* cubic LaYAgAl [#216]: HSE density of states within about 0.4 eV of the Fermi level 0.602 states/eV per atom
* tetragonal LaFeCoB2 (100) [#119], d_slab = 7.3 Å: GGA-PBEsol theoretical band gap 0.00 eV
* tetragonal Ti3MoNi2 [#123], neutral antisite Ti on the Ni sublattice, periodic cell with 24 atoms: BLYP density of states within about 0.4 eV of the Fermi level 1.154 states/eV per atom
* TiIrGe [P-6m2], (11-20) surface, 4.2 Å film: GGA-PBEsol density of states within about 0.2 eV of the Fermi level 1.084 states/eV per atom
* tetragonal Ca4In2O [#141]: GGA-PBEsol volume 23.2 Å³/atom
* ScZnIn2 [Cmcm], neutral H interstitial, 32-atom cell, from the pure elements: r²SCAN+SOC (remark: doubtful: it includes the strain energy of another functional's geometry) defect formation energy 0.43 eV
* triclinic Y6As2PS3 [#2], neutral vacant As site, 36-atom simulation cell, with respect to the elemental phases: SevenNet-l3i5 (machine-learned potential) defect formation energy 3.73 eV
* Ag2Al [P-62m], neutral Al-on-Ag antisite (12-fold site), 27-atom cell: HSE (remark: doubtful) density of states within about 0.4 eV of the Fermi level 0.260 states/eV per atom
* rhombohedral Mg3WO6 [#148]: r²SCAN lattice constant a 8.620 Å, lattice constant c 10.15 Å
* monoclinic Mg5STeSe3 [#8]: PET-MAD-S 1.6 (machine-learned potential) volume 26.9 Å³/atom
* orthorhombic MoSTe [#44], nanosheet, 2 monolayers: rev-vdW-DF2 electron affinity 4.21 eV
* rhombohedral LaFe2Si (11-20) [#166], d_slab = 6.1 Å: optPBE-vdW (remark: doubtful: it includes the strain energy of another functional's geometry) surface energy 1.64 J/m2
* cubic IrNi7 [#225], In-for-Ir substitution, 1 out of 4: PET-OMat-S (machine-learned potential) substitution energy 0.00 eV
* InAl4P2As3 [Imm2], (100) surface, 4.0 Å film: HSE theoretical band gap 2.34 eV
* Al4CO4 [Cmc21], (010) surface, 8.6 Å film: WC ionization energy 5.52 eV
* hexagonal BaPdP (11-20) [#187], d_slab = 6.2 Å: HSE theoretical band gap 0.00 eV